Computed values

amorphous oxide with a metal composition of In:Ga:Zn = 2:3:1, Zn atom (bonded to 4 O; to 5 O without the defect; 2.26 Å from the defect) at an O vacancy with one H 6.0 Å away (charge -1; as H on metal; the missing O was bonded to 1 In and 2 Ga; the metals nearest to the vacant site are In at 2.0 Å, Zn at 2.3 Å, Ga at 2.5 Å, Ga at 3.0 Å and In at 3.1 Å) | HSE06 on r²SCAN geometries (remark: such values missed their lab check; a learned potential made the glass; it may ionize in a larger cell; metals trap two of the electrons, and in HSE06 such forms are almost never as stable as charge +1) | ⁶⁷Zn quadrupole coupling C_Q (eQV_zz/h): 17.2 MHz
amorphous Ga-Zn oxide (Ga:Zn = 1:5), Zn atom (bonded to 4 O; 2.74 Å from the defect) at an O vacancy with one H 2.4 Å away (charge -1; as H on metal; the missing O was bonded to 4 Zn; the metals nearest to the vacant site are Zn at 1.6 Å, Zn at 1.6 Å, Zn at 1.8 Å, Zn at 2.3 Å and Zn at 3.2 Å) | LAK on r²SCAN geometries (remark: such values missed their lab check; a learned potential made the glass; the structure isn't a minimum in HSE06; it may ionize in a larger cell; metals trap two of the electrons, and in HSE06 such forms are almost never as stable as charge +1; the sign means little, as η is near 1) | ⁶⁷Zn quadrupole coupling C_Q (eQV_zz/h): 25.1 MHz
amorphous Ga-Zn oxide (Ga:Zn = 1:1), Zn atom (bonded to 4 O at 1.92 to 2.15 Å), defect-free, quenched sample 3 | r²SCAN with semicore states (remark: such values missed their lab check; a learned potential made the glass) | ⁶⁷Zn quadrupole coupling C_Q (eQV_zz/h): -25.2 MHz
amorphous gallium-zinc oxide (2:1 Ga:Zn), Zn atom (bonded to 4 O; 3.72 Å from the defect) at an O vacancy (charge 0; the missing O was bonded to 2 Ga and 1 Zn; nearest metals Ga at 1.5 Å, Ga at 1.7 Å, Zn at 2.6 Å, Zn at 3.2 Å and Ga at 3.6 Å) | LAK on r²SCAN geometries (remark: such values missed their lab check; a learned potential made the glass; the sign means little, as η is near 1) | ⁶⁷Zn quadrupole coupling C_Q (eQV_zz/h): 13.2 MHz
amorphous oxide with a metal composition of In:Ga:Zn = 1:3:6, Zn atom (bonded to 4 O; 3.68 Å from the defect) at an O vacancy (charge +2; the missing O was bonded to 1 Ga and 2 Zn; nearest metals Zn at 1.8 Å, Ga at 2.4 Å, Zn at 2.5 Å, Zn at 2.7 Å and Ga at 2.8 Å) | LAK on r²SCAN geometries (remark: such values missed their lab check; a learned potential made the glass; includes a lasting rearrangement of the glass) | ⁶⁷Zn quadrupole coupling C_Q (eQV_zz/h): 22.1 MHz
amorphous In-Ga-Zn oxide (In:Ga:Zn = 4:1:1), Zn atom (bonded to 5 O; to 4 O without the defect; 3.96 Å from the defect) at an O vacancy (charge +2; the missing O was bonded to 3 In; nearest metals In at 2.3 Å, In at 2.5 Å, In at 2.8 Å, In at 3.0 Å and In at 3.1 Å) | HSE06 on r²SCAN geometries (remark: such values missed their lab check; a learned potential made the glass) | ⁶⁷Zn quadrupole coupling C_Q (eQV_zz/h): 17.5 MHz
amorphous indium-zinc oxide (1:2 In:Zn), Zn atom (bonded to 4 O; 3.90 Å from the defect) at interstitial H (charge +1; as a hydroxyl; nearest metals Zn at 2.4 Å, Zn at 2.5 Å, Zn at 2.6 Å, In at 2.7 Å and Zn at 3.0 Å) | LAK on r²SCAN geometries (remark: such values missed their lab check; a learned potential made the glass) | ⁶⁷Zn quadrupole coupling C_Q (eQV_zz/h): 16.6 MHz
amorphous oxide with a metal composition of In:Ga:Zn = 5:1:6, Zn atom (bonded to 4 O at 1.89 to 2.04 Å), pristine, quenched model 7 | LAK on r²SCAN geometries (remark: such values missed their lab check; a learned potential made the glass) | ⁶⁷Zn quadrupole coupling C_Q (eQV_zz/h): 21.0 MHz
amorphous oxide with a metal composition of In:Ga:Zn = 3:2:1, Zn atom (bonded to 3 O; to 4 O without the defect; 2.51 Å from the defect) at an O vacancy (charge 0; the missing O was bonded to 1 In, 1 Ga and 2 Zn; nearest metals Ga at 1.7 Å, Zn at 2.0 Å, In at 2.4 Å, Zn at 2.5 Å and Ga at 3.2 Å) | HSE06 on r²SCAN geometries (remark: such values missed their lab check; a learned potential made the glass) | ⁶⁷Zn quadrupole coupling C_Q (eQV_zz/h): 52.9 MHz
amorphous indium-zinc oxide (5:1 In:Zn), Zn atom (bonded to 4 O; to 5 O without the defect; 2.09 Å from the defect) at an O vacancy (charge 0; the missing O was bonded to 3 In and 1 Zn; nearest metals In at 2.1 Å, Zn at 2.1 Å, In at 2.1 Å, In at 2.4 Å and In at 3.8 Å) | HSE06 on r²SCAN geometries (remark: such values missed their lab check; a learned potential made the glass; it may ionize in a larger cell) | ⁶⁷Zn quadrupole coupling C_Q (eQV_zz/h): 13.0 MHz
amorphous indium-zinc oxide (1:3 In:Zn), Zn atom (neighbours O at 1.95, 1.98, 1.99 and 2.07 Å; nearest metal Zn at 2.81 Å; 2.43 Å from the defect) at interstitial H (charge +1; as a hydroxyl; nearest metals Zn at 2.4 Å, Zn at 2.4 Å, Zn at 2.6 Å, In at 2.6 Å and In at 2.9 Å) | r²SCAN (remark: such values missed their lab check; a learned potential made the glass; the sign means little, as η is near 1) | ⁶⁷Zn quadrupole coupling C_Q (eQV_zz/h): 24.0 MHz | EFG asymmetry parameter η: 0.88
amorphous oxide with a metal composition of In:Ga:Zn = 1:4:1, Zn atom (bonded to 5 O at 1.91 to 2.50 Å), pristine, quenched model 7 | LAK on r²SCAN geometries (remark: such values missed their lab check; a learned potential made the glass) | ⁶⁷Zn quadrupole coupling C_Q (eQV_zz/h): -29.5 MHz
amorphous In-Zn oxide (In:Zn = 1:5), Zn atom (bonded to 4 O; 2.90 Å from the defect) at interstitial H (charge -1; as a hydroxyl; nearest metals Zn at 2.3 Å, Zn at 2.3 Å, Zn at 2.6 Å, In at 2.6 Å and In at 2.6 Å) | HSE06 on r²SCAN geometries (remark: such values missed their lab check; a learned potential made the glass; metals trap two of the electrons, and in HSE06 such forms are almost never as stable as charge +1) | ⁶⁷Zn quadrupole coupling C_Q (eQV_zz/h): -8.7 MHz
amorphous indium-zinc oxide (1:1 In:Zn), Zn atom (bonded to 4 O; 3.99 Å from the defect) at interstitial H (charge -1; as a hydroxyl; nearest metals Zn at 2.5 Å, Zn at 2.5 Å, In at 2.6 Å, In at 2.9 Å and In at 3.1 Å) | r²SCAN (remark: such values missed their lab check; a learned potential made the glass; it may ionize in a larger cell; metals trap two of the electrons, and in HSE06 such forms are almost never as stable as charge +1; includes a lasting rearrangement of the glass) | ⁶⁷Zn quadrupole coupling C_Q (eQV_zz/h): 26.3 MHz | EFG asymmetry parameter η: 0.57
amorphous gallium-zinc oxide (5:1 Ga:Zn), Zn atom (bonded to 4 O; 3.59 Å from the defect) at an O vacancy (charge +2; the missing O was bonded to 3 Ga; nearest metals Ga at 1.5 Å, Ga at 2.0 Å, Ga at 2.8 Å, Ga at 3.0 Å and Ga at 3.4 Å) | LAK on r²SCAN geometries (remark: such values missed their lab check; a learned potential made the glass; the sign means little, as η is near 1) | ⁶⁷Zn quadrupole coupling C_Q (eQV_zz/h): 8.8 MHz
amorphous gallium-zinc oxide (1:2 Ga:Zn), Zn atom (with a share of the trapped electrons; neighbours O at 1.89, 2.03 and 2.28 Å; nearest metal Zn at 2.47 Å; 3.88 Å from the defect) at interstitial H (charge -1; as a hydroxyl; nearest metals Zn at 2.4 Å, Zn at 2.4 Å, Zn at 2.7 Å, Zn at 2.9 Å and Ga at 3.3 Å) | r²SCAN (remark: such values missed their lab check; a learned potential made the glass; metals trap two of the electrons, and in HSE06 such forms are almost never as stable as charge +1; includes a lasting rearrangement of the glass) | ⁶⁷Zn quadrupole coupling C_Q (eQV_zz/h): 32.9 MHz | EFG asymmetry parameter η: 0.60
amorphous oxide with a metal composition of In:Ga:Zn = 2:1:3, Zn atom (bonded to 4 O; 2.10 Å from the defect) at an O vacancy (charge +2; the missing O was bonded to 2 In and 2 Zn; nearest metals Zn at 2.1 Å, In at 2.3 Å, In at 2.3 Å, Zn at 2.4 Å and Zn at 3.5 Å) | r²SCAN (remark: such values missed their lab check; a learned potential made the glass) | ⁶⁷Zn quadrupole coupling C_Q (eQV_zz/h): 26.4 MHz | EFG asymmetry parameter η: 0.49
amorphous indium-zinc oxide (2:1 In:Zn), Zn atom (bonded to 4 O at 1.91 to 1.96 Å), pristine, quenched model 5 | LAK on r²SCAN geometries (remark: such values missed their lab check; a learned potential made the glass) | ⁶⁷Zn quadrupole coupling C_Q (eQV_zz/h): 15.2 MHz
amorphous In-Ga-Zn oxide (In:Ga:Zn = 2:1:2), Zn atom (neighbours O at 1.97, 1.98, 2.09 and 2.39 Å; H at 1.70 Å; nearest metal In at 3.07 Å; 1.7 Å from the defect) at interstitial H (charge -1; as H on metal; nearest metals Zn at 1.7 Å, Zn at 1.8 Å, In at 3.0 Å, Ga at 3.0 Å and In at 3.2 Å) | LAK on r²SCAN geometries (remark: such values missed their lab check; a learned potential made the glass; usually not the lowest form at this charge) | ⁶⁷Zn quadrupole coupling C_Q (eQV_zz/h): 26.2 MHz | EFG asymmetry parameter η: 0.67
amorphous oxide with a metal composition of In:Ga:Zn = 10:1:1, Zn atom (bonded to 4 O; 3.53 Å from the defect) at an O vacancy holding one H (charge +1; as H on metal; the missing O was bonded to 3 In and 1 Zn; nearest metals In at 2.2 Å, In at 2.3 Å, Zn at 2.7 Å, In at 2.7 Å and Zn at 3.6 Å) | LAK on r²SCAN geometries (remark: such values missed their lab check; a learned potential made the glass) | ⁶⁷Zn quadrupole coupling C_Q (eQV_zz/h): 20.6 MHz
amorphous oxide with a metal composition of In:Ga:Zn = 1:1:4, Zn atom (bonded to 4 O at 1.97 to 2.01 Å), pristine, quenched model 5 | r²SCAN with semicore states (remark: such values missed their lab check; a learned potential made the glass) | ⁶⁷Zn quadrupole coupling C_Q (eQV_zz/h): -11.4 MHz
amorphous oxide with a metal composition of In:Ga:Zn = 3:1:2, Zn atom (bonded to 4 O; 3.72 Å from the defect) at interstitial H (charge +1; as a hydroxyl; nearest metals Zn at 2.5 Å, In at 2.5 Å, In at 2.8 Å, In at 2.9 Å and Ga at 2.9 Å) | HSE06 on r²SCAN geometries (remark: such values missed their lab check; a learned potential made the glass) | ⁶⁷Zn quadrupole coupling C_Q (eQV_zz/h): 29.3 MHz
amorphous oxide with a metal composition of In:Ga:Zn = 3:1:1, Zn atom (bonded to 3 O; to 4 O without the defect; 1.79 Å from the defect) at an O vacancy (charge 0; the missing O was bonded to 2 In and 2 Zn; nearest metals Zn at 1.6 Å, Zn at 1.8 Å, In at 1.8 Å, In at 2.5 Å and Zn at 3.7 Å) | HSE06 on r²SCAN geometries (remark: such values missed their lab check; a learned potential made the glass) | ⁶⁷Zn quadrupole coupling C_Q (eQV_zz/h): 19.4 MHz
amorphous InGaZnO4 (cooled at 3 K/ps), Zn atom (bonded to 5 O; 3.89 Å from the defect) at interstitial H (charge -1; as a hydroxyl; nearest metals Ga at 2.4 Å, Ga at 2.4 Å, Zn at 2.6 Å, Ga at 3.2 Å and Ga at 3.3 Å) | r²SCAN (remark: such values missed their lab check; a learned potential made the glass; it may ionize in a larger cell; metals trap two of the electrons, and in HSE06 such forms are almost never as stable as charge +1) | ⁶⁷Zn quadrupole coupling C_Q (eQV_zz/h): 18.2 MHz | EFG asymmetry parameter η: 0.72